1. TiMo3 (space group P2_1/m, No. 11): HSE06 hybrid DFT computed band-gap energy 0.00 eV
2. Cu2AlFeS4 (space group I-4, No. 82): r2SCAN meta-GGA (remark: doubtful) CuAlS2–CuFeS2 mixing energy (I-42d endmembers as reference) -114.5 meV per atom
3. Sr2AsCl (space group R-3m, No. 166): DFT-LDA frequency of the lowest Γ-point optical mode (negative values denote imaginary frequencies) 108.5 cm^-1
4. W3VS7Te (space group P3m1, No. 156), neutral W-site vacancy (site 3 of 3), relative to the pure elements, supercell of 36 atoms: rVV10 ΔEf 4.99 eV
5. MgSnO2 (space group Ama2, No. 40), (010) facet, thickness t = 9.3 Å: HISS (remark: doubtful: it includes the strain energy of another functional's geometry) surface formation energy 0.89 J/m^2
6. SrLaAgTe3 (space group P21/m): PET-OMat-S+D3(BJ) (machine-learned potential) heat of formation -1.26 eV/atom
7. Al6AsP5 (space group R3, No. 146): WC (remark: doubtful) RI at 193 nm 1.216
8. CsMg4Bi3 (space group P4/mmm, No. 123), Zn at the Mg position, 1-in-16 replacement: AM05 (remark: doubtful: it includes the strain energy of another functional's geometry) substitution energy 0.76 eV
9. tetragonal Nb4N3, Se at the N position (site 1 of 2), 1-in-15 replacement: r2SCAN meta-GGA electronic DOS in a window of about ±0.4 eV centered on the Fermi energy 0.395 states/eV per atom
10. CdZn2O3 (space group Cc, No. 9), neutral Cd-site vacancy, relative to the pure elements, supercell of 36 atoms: DFT (PBEsol) ΔEf 4.51 eV
11. TiMnCoSn (space group F-43m, No. 216): r²SCAN+rVV10 average volume per atom 13.5 Å^3/atom
12. CdGaSbS (space group R3m, No. 160): r2SCAN meta-GGA unit-cell parameter a 4.257 angstrom, lattice constant c 20.75 angstrom